Computed values

According to r2SCAN meta-GGA, the (001) surface of RhAsP in P21 (13.7 Å film) has a workfunction of 5.1 eV.
At the WC level, the (100) face of AgGa2AsSe2 in I-4m2, tetragonal (slab thickness = 8.0 Å) shows a workfunction of 4.5 eV.
According to HISS, the (100) face of Ni3Sn2Sb in Cmcm, orthorhombic (slab thickness = 5.9 Å) (remark: doubtful) has a workfunction of 4.5 eV.
According to r2SCAN+rVV10, the (110) surface of Nb5WMn4 in P4/mmm (4.3 Å film) has a workfunction of 4.4 eV.
At the BLYP level, the (10-11) face of indium in P6_3/m, hexagonal (slab thickness = 8.2 Å) shows a workfunction of 3.4 eV. Experimentally, In (phase not stated) has a work function of 4.12 eV (polycrystal or average over low-index faces).
At the HSE06 hybrid DFT level, the (010) surface of ZrTiSi4 in P-1 (10.0 Å film) shows a workfunction of 3.8 eV.
At the r2SCAN meta-GGA level, the (100) surface of La2Ag2O5 in C2/m (6.1 Å film) (remark: doubtful) shows a workfunction of 4.8 eV.
At the r2SCAN meta-GGA level, the (010) surface of GaAlAsSb in Cm (8.0 Å film) shows a workfunction of 4.7 eV.
At the PBEsol+SOC level, the (100) surface of LaNi9In2 in P4/mbm (4.1 Å film) shows a workfunction of 4.7 eV.
At the r2SCAN meta-GGA level, the (010) face of Ba2N2F in C2/c, monoclinic (slab thickness = 4.1 Å) shows a workfunction of 1.2 eV.
At the HISS level, the (110) surface of SrCa3Zn2 in P4mm (7.9 Å film) shows a workfunction of 2.9 eV.
At the DFT (PBEsol) level, the (100) face of BaAuSn in Imm2, orthorhombic (slab thickness = 7.4 Å) shows a workfunction of 3.0 eV.
At the r2SCAN meta-GGA level, a (101)-oriented film of V6Ga2C (slab thickness of about 9 Å, surface indexed in the ordered cell) shows a workfunction of 4.3 eV.
According to rMS-RPBEl, the (100) surface of CaCoNiSi2 in I-4m2 (5.8 Å film) has a workfunction of 3.8 eV.
At the DFT (PBEsol) level, the (11-20) face of Ti2NAs in R3m, rhombohedral (slab thickness = 9.4 Å) shows a workfunction of 4.0 eV.
At the HSE06 hybrid DFT level, the (101) face of Nb4Sn3 in I4/mmm, tetragonal (slab thickness = 3.5 Å) shows a workfunction of 3.7 eV.